CH2CH2OH adsorbed on Rh(111) precovered with 1.9 (MeCp) per nm², 1.57 nm² cell / optB88-vdW//rev-vdW-DF2 (remark: the same calculation in rev-vdW-DF2 missed its lab check on clean surfaces) / ΔE_f (vs. CH4(g), H2O(g), H2(g)) 1.44 eV
gas-phase ion-pair formation e⁻ + SbH(NEtMe)2 → Sb(NEtMe)2⁺ + H⁻ + e⁻ / CCSD(T)//ωB97X-D3(BJ) (remark: not checked against measurements) / thermochemical onset at 0 K 7.84 eV
diamond cubic Si in Fd-3m, Au on Si's site next to Te on Si's site, charge 0, spin 1/2, about Cs symmetry, nucleus: Si with 4 Si at 2.32 to 2.36 Å, 3.84 Å from the atom with the most spin, mean of 2 alike / PBEsol on HSE06 geometries / site spin magnetisation (Voronoi-cell integration) 0.019 electrons
In0.5Ga0.5As(110) (clean surface), O atom (bonded to O, and to Ga of the surface) of intact adsorbed O3, at a coverage of 0.69/nm² / PBEsol ΔSCF on r²SCAN+rVV10 geometries (remark: its lab check passed, but had no case like this; the alloy is an ordered stand-in; at best metastable, as a reacted form is lower; less sure, as electrons probably drifted into a level that the hole pulls down) / O 1s binding energy (referenced to the vacuum level of the adsorbate-free surface, calibrated to one measured line) 535.74 eV
P-doped AlN (P63mc, 2.78% of N sites substituted, 1.3×10²¹ cm⁻³), periodically repeated neutral dopants, lattice constants fixed at the undoped r2SCAN values, no SOC / DFT (r2SCAN) (remark: not checked against measurements) / zone-folding-corrected conduction-band group velocity relative to the undoped band's, at the Fermi level that one electron per dopant would give 0.97 / retained spectral weight (unfolded conduction band, at the level for 1 electron/dopant) 83 % / P character of the conduction band at the Fermi level corresponding to one electron per dopant 2.1 % / host CB weight on the substitution site before doping (at E_F for one electron per dopant) 1.0 %
AlN2Ti in No. 141, bound C–vacancy pair, with the vacancy on the Al site,, C coordinated to 1 N, host N in off-lattice positions / DFT (r2SCAN) (remark: rough, from a coarse k-mesh) / V_rel 8.5 Å3
cleavage of SiH4* into SiH3* + H* on a CoSi2(111) slab terminated by Si and pre-covered by 3.4 acac per nm², 1.49 nm² cell, acac: acetylacetonate / harmonic transition-state theory on r²SCAN+rVV10//rev-vdW-DF2 (remark: the same calculation in rev-vdW-DF2 missed its lab check on clean surfaces' barriers; the layer has a lower arrangement that the search missed; the surface itself rearranges; counts from the reactant's rearranged layer; the top may be too high, as its layer is in a higher form than the reactant's) / log10 of the unblocked reaction probability per gas-surface encounter at 300 °C (no blocking by the layer) -20.8
bare GaSb(110), reaction H2O(g) → OH* + H* (dissociative adsorption; OH goes to the Ga atom and H to the Sb atom) at two bonded surface atoms (bare Ga and bare Sb), 1.58 nm² supercell / rev-vdW-DF2//r²SCAN+rVV10 (remark: r2SCAN+rVV10 missed its lab check on barriers) / activation barrier relative to the adsorbed state 1.42 eV / saddle-point energy relative to the separated reactants 0.75 eV / reverse activation energy 0.66 eV
amorphous indium gallium oxide with an atomic In:Ga ratio of 1:5, O atom (bonded to 2 In and 2 Ga; 3.83 Å from the defect) at an O vacancy holding two H (charge +2; as one H on metal and a hydroxyl; the missing O was bonded to 3 Ga; nearest metals Ga at 1.9 Å, Ga at 1.9 Å, Ga at 3.1 Å, Ga at 3.8 Å and Ga at 3.9 Å) / HSE06 on r²SCAN geometries (remark: such values missed their lab check; a learned potential made the glass) / nuclear quadrupole coupling constant C_Q of ¹⁷O 2.01 MHz
cyclo[CH(CH2CH3)CH2CH2CH2CH2]* on Ir(100) / optB88-vdW//rev-vdW-DF2 (remark: the same calculation in rev-vdW-DF2 missed its lab check) / E_ads (negative if bound) -1.03 eV / formation energy (reference species: CH4(g), H2(g)) 3.63 eV
a-In–Ga–Zn–O with cation ratio In:Ga:Zn = 2:1:3, O atom (bonded to 2 In, 1 Ga and 1 Zn at 1.87 to 2.36 Å), pristine, quenched model 4 / DFT (r2SCAN) (remark: such values missed their lab check; a learned potential made the glass) / nuclear quadrupole coupling constant C_Q of ¹⁷O 3.06 MHz / EFG tensor asymmetry 0.71
B at an Ni site in a-Ni50Ta50, avg. over sites / DFT (r2SCAN) (remark: a learned potential made the glass) / Q_B(B) -1.03 e / Bader volume of B 10.7 Å3 / B magnetic moment 0 Bohr magnetons / nearest-neighbor distance of B 2.12 Å